InSbTe2 (space group No. 160) by LDA → DOS near E_F (about ±0.2 eV) 0.133 states/eV per atom
NbNi2Al (space group No. 123), in the NbPd2Al lattice by rSCAN → DOS near E_F (about ±0.2 eV) 0.842 states/eV per atom, average electron speed at the Fermi level 3.759 10⁵ m/s
Co6BGa2 (space group No. 189), spins antiparallel between neighbouring (0001) planes by LDA → DOS near E_F (about ±0.2 eV) 1.766 states/eV per atom, maximum local spin moment 0.004 μ_B
dihafnium silicide (Hf2Si) (space group No. 140), under uniaxial strain of +3% in the [100] direction by PBEsol → DOS near E_F (about ±0.2 eV) 0.412 states/eV per atom, strain energy 10.87 meV atom⁻¹, uniaxial stress (tension positive) 6.354 GPa
Sn2TiTe2Se4 (space group No. 12), -3% biaxial strain in (001), no Poisson relaxation by r2SCAN+rVV10 → DOS near E_F (about ±0.2 eV) 0.375 states/eV per atom, strain energy 19.79 meV atom⁻¹, mean in-plane stress (negative in compression) -4.014 GPa
Ni3Co (space group P63/mmc), -2.4% biaxial strain in the (0001) plane by HISS (remark: doubtful: the run may have ended in a false, metastable or unconverged electronic or spin state) → DOS near E_F (about ±0.2 eV) 0.392 states/eV per atom, DOS spin polarization near E_F -57.24 %, maximum local spin moment 2.307 μ_B [measured: unstrained Ni3Co (Fm-3m): ordered moment = 1.9 μB (for Co, neutron diffraction)]
Ta8Re (space group No. 139) by r2SCAN → DOS near E_F (about ±0.2 eV) 0.959 states/eV per atom
CaLu2TiP4 (space group No. 10) by vdW-DF-cx → DOS near E_F (about ±0.2 eV) 0.192 states/eV per atom
Co3Rh5 (space group No. 123) by LDA → DOS near E_F (about ±0.2 eV) 1.553 states/eV per atom, DOS spin polarization near E_F 1.37 %, maximum local spin moment 1.313 μ_B
MgHfPtZn (space group No. 131), ε_biax = +3.6% in the (001) plane by r2SCAN+rVV10 → DOS near E_F (about ±0.2 eV) 0.387 states/eV per atom, mean in-plane stress (negative in compression) 3.980 GPa
Nb2Mo5 (space group I4/mmm), +1.6% uniaxial strain along [110], other dimensions held by r2SCAN → DOS near E_F (about ±0.2 eV) 0.511 states/eV per atom, strain energy 4.621 meV atom⁻¹, uniaxial stress (tension positive) 5.551 GPa
SrZn4Ge3 (space group No. 123) by PBEsol+D3(BJ) → DOS near E_F (about ±0.2 eV) 0.215 states/eV per atom
L12 Pt3Sn, under uniaxial strain of +2% in the [111] direction by PBEsol → DOS near E_F (about ±0.2 eV) 0.310 states/eV per atom, average electron speed at the Fermi level 3.019 10⁵ m/s, strain energy 3.922 meV atom⁻¹, uniaxial stress (tension positive) 3.998 GPa
PbHgSe2 (space group No. 38), P = 2 GPa by rev-vdW-DF2 → DOS near E_F (about ±0.2 eV) 0.311 states/eV per atom, average electron speed at the Fermi level 4.273 10⁵ m/s
Lu3Bi3Al2N (space group No. 42) by HSE06 → DOS near E_F (about ±0.2 eV) 0.283 states/eV per atom
TiMoZrS3Se3 (space group No. 146) by r2SCAN+D3(BJ) → DOS near E_F (about ±0.2 eV) 0.319 states/eV per atom, DOS spin polarization near E_F 92.11 %, maximum local spin moment 1.620 μ_B